1. Y2Nd2Ba3O9 (R32, No. 155): HSE (remark: 4f levels left out) theoretical minimum vertical gap between the valence and conduction bands 4.70 eV
2. bismuth(V) fluoride (I4/m, No. 87): HSE theoretical minimum vertical gap between the valence and conduction bands 4.72 eV, theoretical band gap in the presence of spin-orbit coupling 4.73 eV, theoretical density 4.60 g/cm3, ΔE vs. competing phases -109 meV atom⁻¹; vs experiment: density 5.55 g/cm³ (298 K)